Simulation summary

| Crystal | Theory | Remark | Electronic dielectric constant | Static dielectric constant |
|---|---|---|---|---|
| a-Zr20.4La10.5Si4.2O64.9 | r2SCAN+rVV10 | a learned potential made the glass | 4.20 | 22.5 |
| a-Hf21.4Mg15.5La1.9O61.2 | r2SCAN+rVV10 | a learned potential made the glass | 3.87 | 18.4 |
| amorphous Hf85Ti15 oxide | r2SCAN+rVV10 | a learned potential made the glass | 4.63 | 21.2 |
| a-AsS (atomic ratio As:S = 26:74) | r2SCAN+rVV10 | a learned potential made the glass | 5.86 | 7.98 |
| amorphous Al40Sn40In20 oxide | r2SCAN+rVV10 | a learned potential made the glass | 3.73 | 13.1 |
| a-Si–O–N (35.6 at.% Si, 50.9 at.% O and 13.5 at.% N) | r2SCAN+rVV10 | a learned potential made the glass | 2.43 | 4.52 |
| a-Ti28.3Bi3.3W1.7O66.7 | r2SCAN+rVV10 | a learned potential made the glass | 5.68 | 33.5 |
| a-Ti15.1Si10Nb7.1O67.8 | r2SCAN+rVV10 | a learned potential made the glass | 3.94 | 15.7 |
| a-Hf–La–O–N (25.1 at.% Hf, 15.4 at.% La, 31.5 at.% O and 27.9 at.% N) | r2SCAN+rVV10 | a learned potential made the glass | 5.60 | 26.1 |
| a-Si30.8Mg3.8O65.4 | r2SCAN+rVV10 | a learned potential made the glass | 2.21 | 4.41 |
| a-Zr11Si10.3Ti6.3Hf5.7O66.7 | r2SCAN+rVV10 | a learned potential made the glass | 3.86 | 14.8 |
| a-Si25.4P6.8O67.8 | r2SCAN+rVV10 | a learned potential made the glass | 2.22 | 4.29 |
| a-Hf–Y–Al–O–N (22.8 at.% Hf, 8.3 at.% Y, 6.8 at.% Al, 49.7 at.% O and 12.4 at.% N) | r2SCAN+rVV10 | a learned potential made the glass | 4.55 | 19.6 |
| an amorphous solid of 10.6% BaO, 42.3% Bi2O3, 47.1% SiO2 by moles | r2SCAN+rVV10 | a learned potential made the glass | 3.97 | 17.9 |
| a-GeAsTeSe (atomic ratio Ge:As:Te:Se = 22:19:28:31) | r2SCAN+rVV10 | a learned potential made the glass | 10.5 | 15.1 |
| a-Al19.8Si16.8O63.4 | r2SCAN+rVV10 | a learned potential made the glass | 2.49 | 6.15 |
| amorphous Ta61Sr39 oxide | r2SCAN+rVV10 | a learned potential made the glass | 3.64 | 14.7 |
| amorphous Al69Ti31 oxide | r2SCAN+rVV10 | a learned potential made the glass | 3.69 | 13.8 |
| amorphous Ta47Bi19Hf18Ti16 oxide | r2SCAN+rVV10 | a learned potential made the glass | 4.66 | 27.6 |
| amorphous B68Y17P15 oxide | r2SCAN+rVV10 | a learned potential made the glass | 2.55 | 6.05 |
| a-Si31Zr2.3O66.7 | r2SCAN+rVV10 | a learned potential made the glass | 2.28 | 4.36 |
| a-Hf26.5Sr10.3O63.2 | r2SCAN+rVV10 | a learned potential made the glass | 3.89 | 17.0 |
| a-Ti29.3Zr4O66.7 | r2SCAN+rVV10 | a learned potential made the glass | 5.53 | 31.4 |
| a-In16.9Si10.2W6.8O66.1 | r2SCAN+rVV10 | a learned potential made the glass | 3.49 | 10.9 |